Simulation summary

Crystal  Symmetry  System  Functional  Remark  Result
a-InGaZnO$_4$ obtained at a quenching rate of 270 K ps⁻¹  -  O atom (bonded to 2 In and 1 Ga; to 2 In, 1 Ga and 1 Zn without the defect; 3.33 Å from the defect) at an O vacancy (charge +2; the missing O was bonded to 2 In, 1 Ga and 1 Zn; nearest metals In at 2.3 Å, Zn at 2.5 Å, In at 3.0 Å, Ga at 3.3 Å and Ga at 3.4 Å)  r2SCAN  not checked against measurements; a learned potential made the glass; includes a lasting rearrangement of the glass; without the cell's charged background, about 0.2 eV higher per unit of positive charge; with the core hole its sign may differ  initial-state O 1s core-level binding energy shift relative to the O average in the defect-free film 0.99 eV; initial-state ΔBE(O 1s) vs. the same atom without the defect 0.35 eV
quartz (silica)  P3$_2$21  chromium on the silicon site (CrSi), total spin moment of 1 μB in the +1 charge state and 2 μB in the 0 charge state  DD-r²SCAN  from an extrapolated curve; such barriers missed their lab check, and real ones can be far lower  classical hole capture barrier at charge 0 from the configuration coordinate diagram 0.25 eV
monoclinic HfO2  P21/c  Co on Hf's site, charge +2, spin 3/2, about C1 symmetry, nucleus: O with 3 Hf at 2.13 to 2.20 Å, 2.9 Å from the atom with the most spin  DD-PBE0 on HSE06 geometries  a lower, rearranged state exists; the ground state is unsure  ¹⁷O hyperfine coupling (A$_{xx}$ + A$_{yy}$ + A$_{zz}$)/3 -15.8 MHz; ¹⁷O axial hyperfine parameter b with A∥ = a + 2b -39.1 MHz; ¹⁷O nuclear quadrupole coupling e²Qq/h -12.3 MHz; local spin population from Voronoi analysis 0.751 electrons